DFT results

[r2SCAN+rVV10] NiSi2(110)/w-AlN(0001)/NiSi2(110) heterostructure under short-circuit boundary conditions, 8 cation planes thick, fluorite-type NiSi2 strained to fit the film, abrupt single-domain model, planes counted from the interface that the polarization points away from (remark: not checked against measurements; an electrode reconstructed): N(E_F) in cation plane 1 = 0.0055 per eV per cation, N(E_F) in cation plane 2 = 0.00059 per eV per cation, N(E_F) in cation plane 3 = 5.6e-05 per eV per cation, N(E_F) in cation plane 4 = 8.8e-06 per eV per cation, N(E_F) in cation plane 5 = 3.7e-05 per eV per cation, N(E_F) in cation plane 6 = 0.00030 per eV per cation